Formula, Symmetry, System, Method, Remark, Result
Ge3Si3TaW2, "Cm, No. 8", -, PET-OMAD-S (machine-learned potential), -, V/N 14.5 A^3/atom
Al7Nb3Ni2, "Fmmm, No. 69", -, PBEsol, -, V/N 15.0 A^3/atom
Al5As7GaIn, "Cm, No. 8", -, PET-OMat-S (machine-learned potential), -, incompressibility 63 GPa
Ni2AuAg, C2/m, spins alternating (001) planes, PBE, -, magnetic moment 0.00 Bohr magnetons per atom
TiTaCu2, Pmm2, -, PBE, -, V/N 15.1 A^3/atom
Cu3S2Se, "P-6m2, No. 187", -, PBEsol, -, V/N 17.2 A^3/atom
Hf4ZrC5, R-3m, -2.25% biaxial strain in the (0001) plane, PBEsol, -, perpendicular strain ε⊥ along the (0001) normal 1.295 %
Cu2NiO4, "Imma, No. 74", -1.5% (001) biaxial strain, PBE, -, "near-Fermi-level density of states (DOS, window half-width ≈ 0.4 eV) 0.655 states/eV per atom; E_strained − E_unstrained 2.071 meV per atom; avg. in-plane stress (+ = tension) -2.329 GPa"
GeS4Sb2, "R3m, No. 160", -, LAK, doubtful: it includes the strain energy of another functional's geometry, formation energy from the elements -0.16 eV atom⁻¹
La2O6RuTi, "P4/mmm, No. 123", -, PBEsol, without LO-TO splitting, top zone-centre optical mode 780 1/cm
TiSSe, P-6m2, -, SCAN, -, calculated bandgap energy 0.00 eV
AlGa3N4, "Cm, No. 8", -, r²SCAN+D3(BJ), doubtful: it includes the strain energy of another functional's geometry, formation energy from the elements -0.97 eV atom⁻¹